orthorhombic NaAcTi₂O₆ [Imm2, No. 44] / r2SCAN / VB1–VB2 splitting: 0.00 eV
rhombohedral Zn₂FeAl₃O₈ [R3̄m, No. 166] / HSE06 / calculated minimum direct band gap: 3.78 eV
rhombohedral LaSc₂Ag₂Sn₂ [R3̄m, No. 166] / r2SCAN / heat of formation: -0.55 eV/atom
tetragonal LaAgZnGa₂ [I4̄m2, No. 119] / r2SCAN / EFG tensor eigenvalue V_zz for Zn: -2.10 ×10²¹ V/m² / EFG asymmetry (Zn): 0.00 / unsigned quadrupole coupling constant (QCC) of Zn: 6.19 MHz / highest zero-field quadrupole resonance frequency of the Zn nuclei: 1.86 MHz / EFG tensor eigenvalue V_zz for Ga: 2.02 ×10²¹ V/m² / EFG asymmetry (Ga): 0.10
orthorhombic Y₂As [Cmcm, No. 63] / r2SCAN+rVV10 / mean Bader charge on yttrium atoms: 1.09 e / mean Bader charge on arsenic atoms: -2.17 e
tetragonal Ca₂AuIn₇ [P4̄m2, No. 115] / r2SCAN / R at λ = 450 nm: 69 % / R at λ = 550 nm: 65 % / R at λ = 633 nm: 63 % / R at λ = 650 nm: 63 %
orthorhombic BaCu₂Zn₂As₃ [Cmcm, No. 63] / r2SCAN / first-neighbor distance r(Cu–As): 2.45 Å / first-neighbor distance r(Zn–As): 2.49 Å / first-neighbor distance r(Ba–As): 3.31 Å
Ni14SnSb [P4/mmm] / r2SCAN / mean Bader atomic volume of nickel: 11.1 Å^3 / mean Bader atomic volume of tin: 14.7 Å^3 / mean Bader atomic volume of antimony: 16.0 Å^3